AlSc in Pm-3m, cubic, dissolved Ag, rich limits from the elemental reference phases or the onset of spontaneous vacancy formation, neglecting secondary compound phases by optB86b-vdW on r²SCAN geometries (remark: the same calculation in r2SCAN missed its lab check; this route is in doubt) => equilibrium activation energy of diffusion by Sc vacancies, from its most stable site (Sc-rich) 4.03 eV, equilibrium activation energy of diffusion by Al vacancies, from its most stable site (Sc-rich) 2.96 eV, equilibrium activation energy of diffusion by Sc vacancies, from its most stable site (Al-rich) 1.64 eV, equilibrium activation energy of diffusion by Al vacancies, from its most stable site (Al-rich) 4.37 eV